Computed values

crystal & case & theory & remark & log₁₀ of the barrier-crossing rate (s⁻¹ per free site) from the gas phase at 25 °C and 1 Torr & log₁₀ of the barrier-crossing rate (s⁻¹ per free site) from the gas phase at 250 °C and 1 Torr & log₁₀ of the barrier-crossing rate (s⁻¹ per free site) from the gas phase at 600 °C and 1 Torr & log10 of the elementary-step rate constant in s⁻¹ from the adsorbed state at T = 25 °C & log10 of the elementary-step rate constant in s⁻¹ from the adsorbed state at T = 250 °C & log10 of the elementary-step rate constant in s⁻¹ from the adsorbed state at T = 600 °C \\
\hline
SiO$_{2}$(101) (α-cristobalite, 4.9 F/nm²) & etch step (*O)SiF3 + HCl(g) → *OH + SiClF3(g) (HCl breaking the last Si-O back bond; once the site has reacted with 2 HF), 1.63 nm² cell & transition-state theory on r²SCAN+rVV10 & this method missed its lab check on barriers & -16.6 & -8.8 & -4.5 & -11.4 & -1.8 & 3.3 \\